orthorhombic AgAlP$_2$S$_6$ (Fdd2) | r2SCAN | C$_{11}$ 25.2 GPa | C$_{12}$ 21.7 GPa | C$_{13}$ 14.4 GPa | C$_{22}$ 39.6 GPa | C$_{23}$ 25.6 GPa | C$_{33}$ 97.1 GPa
rhombohedral Cu$_3$TaTe$_3$S (R3m) | r²SCAN+rVV10 and r²SCAN | C$_{11}$ 85.7 GPa | C$_{12}$ 28.3 GPa | C$_{13}$ 20.1 GPa | C$_{33}$ 62.9 GPa | C$_{44}$ 24.2 GPa | C$_{14}$ 1.2 GPa
BaCoO2 (P3121) | r²SCAN+U and HSE06 | C$_{11}$ 132 GPa | C$_{12}$ 75.5 GPa | C$_{13}$ 69.9 GPa | C$_{33}$ 125 GPa | C$_{44}$ 36.6 GPa | C$_{14}$ -1.2 GPa
hexagonal Al(IO$_3$)$_3$ (P6$_3$) | r2SCAN | C$_{11}$ 92.0 GPa | C$_{12}$ 20.4 GPa | C$_{13}$ 30.9 GPa | C$_{33}$ 38.5 GPa | C$_{44}$ 27.5 GPa